{"compound": "silver indium telluride AgInTe₂", "space_group": "R3m", "system": "-0.8% biaxial strain in the (11-20) plane", "method": "DFT-PBE", "electronic DOS in a window of about ±0.2 eV centered on the Fermi energy [states/eV per atom]": 0.461, "mean Fermi velocity ⟨vF⟩ [10⁵ m/s]": 6.150}
{"compound": "SnSi₆C₃", "space_group": "Cm", "method": "DFT-r2SCAN", "electronic DOS in a window of about ±0.2 eV centered on the Fermi energy [states/eV per atom]": 0.194}
{"compound": "Pb2GeSn", "space_group": "P3m1", "system": "at 1 GPa", "method": "DFT (LDA)", "electronic DOS in a window of about ±0.2 eV centered on the Fermi energy [states/eV per atom]": 0.361}
{"compound": "Si₂CGe", "space_group": "R3m", "system": "-0.5% biaxial strain in the (0001) plane", "method": "DFT-PBE", "electronic DOS in a window of about ±0.2 eV centered on the Fermi energy [states/eV per atom]": 0.213, "average in-plane stress (tensile positive) [GPa]": -0.563}
{"compound": "InVCSn", "space_group": "P3m1", "method": "DFT-PBE", "electronic DOS in a window of about ±0.2 eV centered on the Fermi energy [states/eV per atom]": 0.680, "spin polarization ratio near the Fermi energy [%]": 38.71, "largest local magnetic moment (spin contribution) [Bohr magnetons]": 0.451}
{"compound": "Be4PdZn", "space_group": "F-43m", "method": "DFT-PBEsol", "electronic DOS in a window of about ±0.2 eV centered on the Fermi energy [states/eV per atom]": 0.163}
{"compound": "rock salt HfN", "method": "DFT (LDA)", "electronic DOS in a window of about ±0.2 eV centered on the Fermi energy [states/eV per atom]": 0.303, "mean Fermi velocity ⟨vF⟩ [10⁵ m/s]": 10.98}
{"compound": "InGa3P3Sb", "space_group": "Pmm2", "system": "-2.4% uniaxial strain along [100]", "method": "PBEsol+D3(BJ)", "electronic DOS in a window of about ±0.2 eV centered on the Fermi energy [states/eV per atom]": 0.051}
{"compound": "tantalum vanadium selenide TaVSe₅", "space_group": "I4mm", "method": "revPBE", "electronic DOS in a window of about ±0.2 eV centered on the Fermi energy [states/eV per atom]": 0.554, "spin polarization ratio near the Fermi energy [%]": 38.86, "largest local magnetic moment (spin contribution) [Bohr magnetons]": 0.909}
{"compound": "IrWO5", "space_group": "Amm2", "system": "-0.8% biaxial strain in the (001) plane", "method": "DFT-PBEsol", "electronic DOS in a window of about ±0.2 eV centered on the Fermi energy [states/eV per atom]": 0.235, "energy relative to the unstrained structure [meV/atom]": 3.220, "average in-plane stress (tensile positive) [GPa]": -4.890}
{"compound": "ordered Ga₀.₅In₀.₅Sb", "space_group": "C2/m", "method": "DFT-PBE", "electronic DOS in a window of about ±0.2 eV centered on the Fermi energy [states/eV per atom]": 0.416, "mean Fermi velocity ⟨vF⟩ [10⁵ m/s]": 9.556}
{"compound": "titanium tin selenide TiSnSe₄", "space_group": "P2/m", "method": "DFT (LDA)", "electronic DOS in a window of about ±0.2 eV centered on the Fermi energy [states/eV per atom]": 0.297}
{"compound": "ordered Hf₀.₅Zr₀.₅N", "space_group": "C2/m", "system": "+2.4% biaxial strain in the (010) plane", "method": "DFT-PBEsol", "electronic DOS in a window of about ±0.2 eV centered on the Fermi energy [states/eV per atom]": 0.311, "energy relative to the unstrained structure [meV/atom]": 21.32, "average in-plane stress (tensile positive) [GPa]": 12.06}
{"compound": "platinum nickel silicide PtNi₃Si₄", "space_group": "Pm", "method": "DFT-PBE", "electronic DOS in a window of about ±0.2 eV centered on the Fermi energy [states/eV per atom]": 0.310}
{"compound": "rock salt ZrS", "space_group": "Fm-3m", "method": "WC", "remark": "doubtful", "electronic DOS in a window of about ±0.2 eV centered on the Fermi energy [states/eV per atom]": 0.677}
{"compound": "SnSi2CGe2", "space_group": "Imm2", "system": "-1% biaxial strain in the (001) plane", "method": "DFT (LDA)", "remark": "doubtful: the k-mesh, or the interpolation on it, may be too coarse", "electronic DOS in a window of about ±0.2 eV centered on the Fermi energy [states/eV per atom]": 0.231}
{"compound": "strontium nickel molybdenum selenide Sr₂NiMoSe₆", "space_group": "Fm-3m", "method": "DFT-PBEsol", "electronic DOS in a window of about ±0.2 eV centered on the Fermi energy [states/eV per atom]": 0.808, "spin polarization ratio near the Fermi energy [%]": 18.20, "largest local magnetic moment (spin contribution) [Bohr magnetons]": 0.696}
{"compound": "intermetallic NaPt₃Al", "space_group": "P6/mmm", "method": "DFT-PBE", "remark": "doubtful", "electronic DOS in a window of about ±0.2 eV centered on the Fermi energy [states/eV per atom]": 0.330}
{"compound": "Nb4P2O", "space_group": "P-6m2", "method": "DFT-PBE", "electronic DOS in a window of about ±0.2 eV centered on the Fermi energy [states/eV per atom]": 0.456}
{"compound": "TaSTe", "space_group": "P-6m2", "method": "r2SCAN+D3(BJ)", "electronic DOS in a window of about ±0.2 eV centered on the Fermi energy [states/eV per atom]": 1.009}
{"compound": "Sb₃AgSn", "space_group": "Cm", "method": "DFT (LDA)", "electronic DOS in a window of about ±0.2 eV centered on the Fermi energy [states/eV per atom]": 0.496}
{"compound": "hexagonal Co₂Ge", "space_group": "P6₃/mmc", "method": "revPBE", "electronic DOS in a window of about ±0.2 eV centered on the Fermi energy [states/eV per atom]": 1.139}
{"compound": "MoVS₂Se₂", "space_group": "P3m1", "system": "+1.2% biaxial strain in the (0001) plane", "method": "PBE+D3(BJ)", "remark": "doubtful: the average over energy may be far from the value at the Fermi level itself, and can even change the other way", "electronic DOS in a window of about ±0.2 eV centered on the Fermi energy [states/eV per atom]": 0.298, "spin polarization ratio near the Fermi energy [%]": -45.74}
{"compound": "Ba2RuTaO6", "space_group": "Fm-3m", "system": "+3% uniaxial strain along [001]", "method": "DFT-r2SCAN", "electronic DOS in a window of about ±0.2 eV centered on the Fermi energy [states/eV per atom]": 0.277, "spin polarization ratio near the Fermi energy [%]": -99.64, "largest local magnetic moment (spin contribution) [Bohr magnetons]": 0.776}